DFT results

[r2SCAN] Sc3CSeF in P21/m: wavelength (dip in reflectance) = 390 nm, reflectance (dip in reflectance) = 27 %
[r2SCAN] cubic Ba2LuCmO6 in Fm-3m, #225: wavelength (dip in reflectance) = 660 nm, reflectance (dip in reflectance) = 6 %
[r2SCAN] tetragonal Sr2Sc2Si2O in I4/mmm, #139: wavelength (dip in reflectance) = 600 nm, reflectance (dip in reflectance) = 36 %
[r2SCAN] cubic BaAgSi in P213, #198: wavelength (dip in reflectance) = 480 nm, reflectance (dip in reflectance) = 47 %
[r2SCAN] monoclinic Zr2Pd3Cu2 in C2/m, #12: wavelength (dip in reflectance) = 550 nm, reflectance (dip in reflectance) = 47 %
[r2SCAN] cubic TiNbVMo in F-43m, #216: wavelength (dip in reflectance) = 620 nm, reflectance (dip in reflectance) = 52 %
[r2SCAN] tetragonal CaY2MgO in P4/mmm, #123: wavelength (dip in reflectance) = 740 nm, reflectance (dip in reflectance) = 39 %
[r2SCAN] tetragonal ScRu2Al2 in P4/mbm, #127: wavelength (dip in reflectance) = 420 nm, reflectance (dip in reflectance) = 37 %
[r2SCAN] tetragonal Mn2Co2RhPtAl2 in P-4m2, #115: wavelength (dip in reflectance) = 430 nm, reflectance (dip in reflectance) = 45 %
[r2SCAN] orthorhombic ordered SrSn0.5Ge0.5 in Amm2, #38: wavelength (dip in reflectance) = 500 nm, reflectance (dip in reflectance) = 42 %
[r2SCAN] SnGe3 in P-4m2: wavelength (dip in reflectance) = 510 nm, reflectance (dip in reflectance) = 42 %
[r2SCAN] La2Ir5P3 in Ibam: wavelength (dip in reflectance) = 440 nm, reflectance (dip in reflectance) = 39 %
[r²SCAN+rVV10] Y2PTe in R3m: wavelength (dip in reflectance) = 500 nm, reflectance (dip in reflectance) = 28 %
[r2SCAN] orthorhombic MgPdAl in Pnma, #62: wavelength (dip in reflectance) = 420 nm, reflectance (dip in reflectance) = 43 %
[r2SCAN] cubic PtAgBi in F-43m, #216: wavelength (dip in reflectance) = 520 nm, reflectance (dip in reflectance) = 39 %
[r2SCAN] trigonal Sr3Mg2Au4Ga2 in P-3m1, #164: wavelength (dip in reflectance) = 700 nm, reflectance (dip in reflectance) = 63 %